HSE06 predicts that a neutral Se-on-W antisite (site 3 of 3) in W2SeTe3 (space group P-6m2) (48-atom cell) has a calculated ε(lowest unoccupied) − ε(highest occupied) of 0.000 eV.
HSE06 predicts that a neutral B interstitial in CaPtP (space group Pmc21) (24-atom cell) has a calculated ε(lowest unoccupied) − ε(highest occupied) of 0.000 eV.